Calculated properties

At the vdW-DF2 level, a (11-20)-oriented AuNSr₂ surface (R-3m) (film thickness 7.6 Å) shows a computed minimum direct band gap of 0.294 eV.

At the vdW-DF-C09 level, Cl₃CsK₂ (Immm) shows a computed minimum direct band gap of 4.941 eV.

According to DFT (LDA), a (101)-oriented Li₆S₂Se surface (I4/mmm) (film thickness 4.0 Å) has a computed minimum direct band gap of 3.100 eV.

According to r2SCAN+D3(BJ), a (001)-oriented Ca₂SrTe₃ surface (Immm) (film thickness 20.4 Å) has a computed minimum direct band gap of 1.583 eV.

At the PBEsol+D3(BJ) level, a (11-20)-oriented Cd₃S₂Se₃Zn₂ surface (R3m) (film thickness 6.1 Å) shows a computed minimum direct band gap of 1.933 eV.

According to DFT-PBEsol, a (110)-oriented CuS₄SrTa surface (P2₁/m) (film thickness 9.2 Å) has a computed minimum direct band gap of 0.926 eV.

At the DFT-PBEsol level, a (001)-oriented N₃TaZr surface (Pnma) (film thickness 12.0 Å) shows a computed minimum direct band gap of 0.400 eV.

At the optB86b-vdW level, BiAs3S6 (P21/m) shows a computed minimum direct band gap of 0.959 eV.